1. gas-phase reaction AuMe3(NCMe) → AuMe3 + MeCN, NCMe: acetonitrile: a collision-limit estimate on ωB97M-V//PBE0-D3(BJ) (remark: not checked against measurements) common logarithm of an upper bound on the high-pressure-limit rate constant in s⁻¹ at 200 °C 8.6, common logarithm of an upper bound on the high-pressure-limit rate constant in s⁻¹ at 300 °C 10.2, common logarithm of an upper bound on the high-pressure-limit rate constant in s⁻¹ at 400 °C 11.3
2. gas-phase reaction HfEt(OMe)3 → Hf(OMe)3 + Et: a collision-limit estimate on ωB97M-V//PBE0-D3(BJ) (remark: not checked against measurements) common logarithm of an upper bound on the high-pressure-limit rate constant in s⁻¹ at 200 °C -13.2, common logarithm of an upper bound on the high-pressure-limit rate constant in s⁻¹ at 300 °C -7.4, common logarithm of an upper bound on the high-pressure-limit rate constant in s⁻¹ at 400 °C -3.3
3. gas-phase reaction Cu(iPr-amd)2 → Cu(iPr-amd) + iPr-amd, iPr-amd: N,N'-diisopropylacetamidinato: a collision-limit estimate on PBE0-D3(BJ) (remark: not checked against measurements) common logarithm of an upper bound on the high-pressure-limit rate constant in s⁻¹ at 400 °C -0.3
4. gas-phase reaction [Cu(iPr-amd)]2 → 2 Cu(iPr-amd), iPr-amd: N,N'-diisopropylacetamidinato: a collision-limit estimate on r2SCAN-D4//PBE0-D3(BJ) (remark: not checked against measurements; the functionals disagree widely) common logarithm of an upper bound on the high-pressure-limit rate constant in s⁻¹ at 200 °C -28.8, common logarithm of an upper bound on the high-pressure-limit rate constant in s⁻¹ at 300 °C -20.0, common logarithm of an upper bound on the high-pressure-limit rate constant in s⁻¹ at 400 °C -13.9
5. gas-phase reaction Ca(Me-amd)2 → Ca(Me-amd) + Me-amd, Me-amd: N,N'-dimethylacetamidinato: a collision-limit estimate on CCSD(T)//PBE0-D3(BJ) (remark: not checked against measurements; the program warned about an electronic state) common logarithm of an upper bound on the high-pressure-limit rate constant in s⁻¹ at 200 °C -26.5, common logarithm of an upper bound on the high-pressure-limit rate constant in s⁻¹ at 300 °C -18.3, common logarithm of an upper bound on the high-pressure-limit rate constant in s⁻¹ at 400 °C -12.5
6. gas-phase reaction Ir(C5Me5)(chd) → Ir(chd) + C5Me5, chd: 1,3-cyclohexadiene: a collision-limit estimate on ωB97M(2)//PBE0-D3(BJ) (remark: not checked against measurements) common logarithm of an upper bound on the high-pressure-limit rate constant in s⁻¹ at 200 °C -41.1, common logarithm of an upper bound on the high-pressure-limit rate constant in s⁻¹ at 300 °C -30.3, common logarithm of an upper bound on the high-pressure-limit rate constant in s⁻¹ at 400 °C -22.7
7. gas-phase reaction [Cd(OEt)2]2 → 2 Cd(OEt)2: a collision-limit estimate on CCSD(T)//PBE0-D3(BJ) (remark: not checked against measurements) common logarithm of an upper bound on the high-pressure-limit rate constant in s⁻¹ at 200 °C 1.1
8. gas-phase reaction LaCp2Br → LaCp2 + Br: a collision-limit estimate on PBE0-D3(BJ) (remark: not checked against measurements) common logarithm of an upper bound on the high-pressure-limit rate constant in s⁻¹ at 200 °C -33.7, common logarithm of an upper bound on the high-pressure-limit rate constant in s⁻¹ at 300 °C -24.9, common logarithm of an upper bound on the high-pressure-limit rate constant in s⁻¹ at 400 °C -18.6
9. gas-phase reaction ZnMe(O2CH) → ZnMe + O2CH: a collision-limit estimate on CCSD(T)//PBE0-D3(BJ) (remark: not checked against measurements; a large T1 diagnostic; the program warned about an electronic state) common logarithm of an upper bound on the high-pressure-limit rate constant in s⁻¹ at 200 °C -33.7, common logarithm of an upper bound on the high-pressure-limit rate constant in s⁻¹ at 300 °C -24.6, common logarithm of an upper bound on the high-pressure-limit rate constant in s⁻¹ at 400 °C -18.2
10. gas-phase reaction LaCp2(nPr) → LaCp2 + nPr: a collision-limit estimate on PBE0-D3(BJ) (remark: not checked against measurements) common logarithm of an upper bound on the high-pressure-limit rate constant in s⁻¹ at 200 °C -7.1, common logarithm of an upper bound on the high-pressure-limit rate constant in s⁻¹ at 300 °C -2.3, common logarithm of an upper bound on the high-pressure-limit rate constant in s⁻¹ at 400 °C 1.1
11. the gas-phase reaction TaF → Ta + F: a collision-limit estimate on CCSD(T)//PBE0-D3(BJ) (remark: not checked against measurements; spin-orbit coupling is treated only roughly; the program warned about an electronic state) common logarithm of an upper bound on the high-pressure-limit rate constant in s⁻¹ at 200 °C -46.8, common logarithm of an upper bound on the high-pressure-limit rate constant in s⁻¹ at 300 °C -35.9, common logarithm of an upper bound on the high-pressure-limit rate constant in s⁻¹ at 400 °C -28.3